## CoCrO₄ (cobalt chromate) in Pnma, #62
r2SCAN+U results
EFG tensor eigenvalue Vzz for Co: 9.90 ×10²¹ V/m²
quadrupole asymmetry parameter for cobalt: 0.56
modulus of the cobalt nuclear quadrupole coupling e²Qq/h: 101 MHz
max. NQR freq. (Co): 20.8 MHz
EFG tensor eigenvalue Vzz for Cr: -2.58 ×10²¹ V/m²
quadrupole asymmetry parameter for chromium: 0.13

## Pd8Bi2Se in Immm
r²SCAN results
electronic density of states N(EF) with SO coupling: 0.54 per eV per atom

## Ga2Sn3Br8 in C2/m
r2SCAN+rVV10 results
EFG tensor eigenvalue Vzz for Ga: -1.45 ×10²¹ V/m²
quadrupole asymmetry parameter for gallium: 0.18
modulus of the gallium nuclear quadrupole coupling e²Qq/h: 6.01 MHz
max. NQR freq. (Ga): 3.02 MHz

## CoRhIr₂ in C2/m, #12
r²SCAN results
stiffness matrix element C44: 205 GPa
stiffness matrix element C55: 161 GPa
stiffness matrix element C66: 144 GPa
stiffness matrix element C15: 17.0 GPa
stiffness matrix element C25: 22.3 GPa
stiffness matrix element C35: -58.8 GPa